Calculated properties

Task: estimate the harmonic transition-state theory on rev-vdW-DF2 result for decomposition of adsorbed Ru(CO)3 to adsorbed Ru(CO)2 and adsorbed CO on Al/Ru-terminated RuAl(110) (remark: this method missed its lab check on barriers).
Answer: log10(k_1/s⁻¹), forward step, T = 200 °C 11.9, log10(k_1/s⁻¹), forward step, T = 300 °C 12.0, log10(k_1/s⁻¹), forward step, T = 400 °C 12.1 and log10 of the backward rate constant in site⁻¹ s⁻¹ at 300 °C and unit coverages 9.6

Q: What does harmonic transition-state theory on r²SCAN+rVV10//rev-vdW-DF2 give for the reaction Ir(MeCp)(cod)* → Ir(cyclo[CCH2CH2CHCHCH2CH2CH])(MeCp)* + H* on Ir(100) (cod: 1,5-cyclooctadiene) (remark: the same calculation in rev-vdW-DF2 missed its lab check on barriers)?
A: The log10(k_1/s⁻¹), forward step, T = 200 °C is 8.7, the log10(k_1/s⁻¹), forward step, T = 300 °C is 9.5, the log10(k_1/s⁻¹), forward step, T = 400 °C is 10.1 and the base-10 logarithm of the reactive sticking coefficient at 300 °C is 0.0.

Q: What does harmonic transition-state theory on rev-vdW-DF2 give for the reaction MoO2(acac)2* → MoO2(CH3C(O)CC(CH3)O)(acac)* + H* on Mo(110) precovered with 5.7 CH3 per nm² (1.75 nm² cell, acac: acetylacetonate) (remark: this method missed its lab check on clean surfaces' barriers; may be too fast, as any rise to the separated fragments isn't counted)?
A: The log10(k_1/s⁻¹), forward step, T = 200 °C is 7.9, the log10(k_1/s⁻¹), forward step, T = 300 °C is 8.8, the log10(k_1/s⁻¹), forward step, T = 400 °C is 9.5 and the log10 of the reactive sticking coefficient at 300 °C, neglecting site blocking by the layer is 0.0.

Task: estimate the harmonic transition-state theory on rev-vdW-DF2 result for COOH(a) → CO(a) + OH(a) on the rhodium (100) surface (remark: this method missed its lab check on barriers; the saddle is mainly another motion than the bond's breaking).
Answer: log10(k_1/s⁻¹), forward step, T = 200 °C 7.4, log10(k_1/s⁻¹), forward step, T = 300 °C 8.5, log10(k_1/s⁻¹), forward step, T = 400 °C 9.2 and log10 of the backward rate constant in site⁻¹ s⁻¹ at 300 °C and unit coverages 1.8

Task: estimate the harmonic transition-state theory on RPBE//rev-vdW-DF2 result for the reaction Ru(cymene)(tmm)* + O* → Ru(cyclo[C(CH(CH3)2)CHCHC(CH2)CHCH])(tmm)* + OH* on Ru(0001) precovered with 7.5 O per nm² (1.59 nm² cell, cymene: p-cymene, tmm: trimethylenemethane) (remark: may be too fast, as any rise to the separated fragments isn't counted).
Answer: log10 k_fwd (s⁻¹ per site, unit coverages) at 200 °C -4.8, log10 k_fwd (s⁻¹ per site, unit coverages) at 300 °C -1.9 and log10 k_fwd (s⁻¹ per site, unit coverages) at 400 °C 0.1

Q: What does harmonic transition-state theory on rev-vdW-DF2 give for the reaction Cu(hfac)2* → Cu(hfac)* + hfac* on Al-terminated θ-CuAl2(001) precovered with 1.6 CH3CH(CH2)CH3 per nm² (1.83 nm² cell, hfac: hexafluoroacetylacetonate) (remark: this method missed its lab check on clean surfaces' barriers; the surface itself rearranges; an adsorbed state may be short-lived; it may split as it lands; the layer has a lower arrangement that the search missed; the saddle has no imaginary mode on a rigid slab; may be too fast, as any rise to the separated fragments isn't counted)?
A: The log10(k_1/s⁻¹), forward step, T = 200 °C is 12.4, the log10(k_1/s⁻¹), forward step, T = 300 °C is 12.4 and the log10(k_1/s⁻¹), forward step, T = 400 °C is 12.4.

Task: estimate the harmonic transition-state theory on RPBE//rev-vdW-DF2 result for the reaction Hf(MeCp)(NH2)* → Hf(MeCp)* + NH2* on Hf/N-terminated HfN(100).
Answer: log10(k_1/s⁻¹), forward step, T = 200 °C -0.4, log10(k_1/s⁻¹), forward step, T = 300 °C 1.9, log10(k_1/s⁻¹), forward step, T = 400 °C 3.6 and log10 of the backward rate constant in site⁻¹ s⁻¹ at 300 °C and unit coverages 9.8

Q: What does harmonic transition-state theory on rev-vdW-DF2 give for the surface reaction Co(CH3N(CH2)CH2CH2N(CH3)CH3)Cl2(ads) → CoCl2(ads) + CH3N(CH2)CH2CH2N(CH3)CH3(ads) on CoSi2(110), Co/Si-terminated (remark: this method missed its lab check on barriers)?
A: The log10(k_1/s⁻¹), forward step, T = 200 °C is 10.6, the log10(k_1/s⁻¹), forward step, T = 300 °C is 11.4, the log10(k_1/s⁻¹), forward step, T = 400 °C is 11.9 and the log10 of the backward rate constant in site⁻¹ s⁻¹ at 300 °C and unit coverages is 11.0.

Task: estimate the harmonic transition-state theory on rev-vdW-DF2 result for the reaction Ti(N(CH3)2)2Cl2* → Ti(N(CH3)2)2Cl* + Cl* on Si-terminated C54-TiSi2(111) precovered with 17.6 Ti per nm² (1.36 nm² surface supercell) (remark: this method missed its lab check on clean surfaces' barriers; the program warned about an electronic state; an adsorbed state may be short-lived; it may split as it lands; may be too fast, as any rise to the separated fragments isn't counted).
Answer: log10(k_1/s⁻¹), forward step, T = 200 °C 11.0, log10(k_1/s⁻¹), forward step, T = 300 °C 11.5 and log10(k_1/s⁻¹), forward step, T = 400 °C 11.8

Q: What does harmonic transition-state theory on r²SCAN+rVV10//rev-vdW-DF2 give for the reaction Ni(dmap)2* → Ni(CH3N(CH3)CH2C(CH3)O)(dmap)* + H* on Ni/Si-terminated NiSi(111) precovered with 5.2 Cl per nm² (1.54 nm² cell, dmap: 1-dimethylamino-2-propoxide) (remark: the same calculation in rev-vdW-DF2 missed its lab check on clean surfaces' barriers; the layer rearranges into a higher form than its reference, and a lower one may exist; the search may have missed a lower arrangement of the layer; may be too fast, as any rise to the separated fragments isn't counted)?
A: The log10(k_1/s⁻¹), forward step, T = 200 °C is -2.1, the log10(k_1/s⁻¹), forward step, T = 300 °C is 0.6, the log10(k_1/s⁻¹), forward step, T = 400 °C is 2.6 and the log10 of the reactive sticking coefficient at 300 °C, neglecting site blocking by the layer is 0.0.

Task: estimate the harmonic transition-state theory on optB88-vdW//rev-vdW-DF2 result for the reaction Zr(CH3O)(MeCp)2* → Zr(CH3O)(MeCp)* + (MeCp)* on Al-terminated D023-ZrAl3(110) (remark: the same calculation in rev-vdW-DF2 missed its lab check on barriers; the barrier may be far too high, as the path may not begin at the reactant's lowest pose; no saddle was found on the path).
Answer: log10(k_1/s⁻¹), forward step, T = 200 °C 6.7, log10(k_1/s⁻¹), forward step, T = 300 °C 8.1, log10(k_1/s⁻¹), forward step, T = 400 °C 9.0 and log10 of the backward rate constant in site⁻¹ s⁻¹ at 300 °C and unit coverages 5.6

Q: What does harmonic transition-state theory on r²SCAN+rVV10//rev-vdW-DF2 give for Al(CH3)(ads) → Al(ads) + CH3(ads) on Ni2Al3(10-11), Al termination (remark: the same calculation in rev-vdW-DF2 missed its lab check on barriers; the barrier may be too low, as DFT didn't follow the whole path)?
A: The log10(k_1/s⁻¹), forward step, T = 200 °C is 3.6, the log10(k_1/s⁻¹), forward step, T = 300 °C is 5.1, the log10(k_1/s⁻¹), forward step, T = 400 °C is 6.1 and the log10 of the backward rate constant in site⁻¹ s⁻¹ at 300 °C and unit coverages is 3.9.

Q: What does harmonic transition-state theory on r²SCAN+rVV10//rev-vdW-DF2 give for the MoSi2(110) surface step SiH2N(CH3)2(a) → SiHN(CH3)2(a) + H(a) (tetragonal phase, Mo/Si-terminated) (remark: the same calculation in rev-vdW-DF2 missed its lab check on barriers)?
A: The log10(k_1/s⁻¹), forward step, T = 200 °C is 11.3, the log10(k_1/s⁻¹), forward step, T = 300 °C is 11.8, the log10(k_1/s⁻¹), forward step, T = 400 °C is 12.1 and the log10 of the backward rate constant in site⁻¹ s⁻¹ at 300 °C and unit coverages is 10.4.

Q: What does harmonic transition-state theory on optB88-vdW//rev-vdW-DF2 give for the reaction Ni(tmeda)Cl* → NiCl* + tmeda* on Al-terminated NiAl(100) (tmeda: tetramethylethylenediamine) (remark: the same calculation in rev-vdW-DF2 missed its lab check on barriers; no saddle was found on the path)?
A: The log10(k_1/s⁻¹), forward step, T = 200 °C is 8.9, the log10(k_1/s⁻¹), forward step, T = 300 °C is 9.9, the log10(k_1/s⁻¹), forward step, T = 400 °C is 10.6 and the log10 of the backward rate constant in site⁻¹ s⁻¹ at 300 °C and unit coverages is 11.2.

Task: estimate the harmonic transition-state theory on optB88-vdW//rev-vdW-DF2 result for the reaction SiHF3* → SiF3* + H* on Pt(111) (remark: the same calculation in rev-vdW-DF2 missed its lab check on barriers; the path may rise further; it probably has a faster way to split; only an estimate, as no saddle converged).
Answer: log10(k_1/s⁻¹), forward step, T = 200 °C 7.6, log10(k_1/s⁻¹), forward step, T = 300 °C 8.3, log10(k_1/s⁻¹), forward step, T = 400 °C 8.8, log10 of the backward rate constant in site⁻¹ s⁻¹ at 300 °C and unit coverages -3.1 and base-10 logarithm of the reactive sticking coefficient at 300 °C -4.4

Q: What does harmonic transition-state theory on r²SCAN+rVV10//rev-vdW-DF2 give for the reaction CCCC* → 2 C2* on Sc/Si-terminated ScSi(010) (axes c < a < b) (remark: the same calculation in rev-vdW-DF2 missed its lab check on barriers)?
A: The log10(k_1/s⁻¹), forward step, T = 200 °C is 5.4, the log10(k_1/s⁻¹), forward step, T = 300 °C is 6.6, the log10(k_1/s⁻¹), forward step, T = 400 °C is 7.4 and the log10 of the backward rate constant in site⁻¹ s⁻¹ at 300 °C and unit coverages is 2.1.